Simulation summary

| crystal | space group | system | theory | result |
|---|---|---|---|---|
| Co₂ZrSi₂ | I4/mmm, no. 139 | +1% isotropic strain within the (001) plane | DFT (PBEsol) | a-axis lattice constant 3.746 angstrom; lattice parameter c 9.531 angstrom; crystallographic density Dx 6.585 g/cm3; average nearest-neighbor distance ⟨dNN⟩ 2.365 angstrom; shortest center-to-vertex distance in the Zr coordination polyhedron 2.895 angstrom; first-shell Zr bond distance (max.) 3.031 angstrom |
| Si₄C₃Ge | Amm2, no. 38 | uniaxially strained by +1.6% along [010] | r2SCAN meta-GGA | a-axis lattice constant 3.199 angstrom; lattice parameter b 6.768 angstrom; lattice parameter c 9.395 angstrom; crystallographic density Dx 3.609 g/cm3; average nearest-neighbor distance ⟨dNN⟩ 1.962 angstrom; shortest center-to-vertex distance in the Ge coordination polyhedron 2.228 angstrom |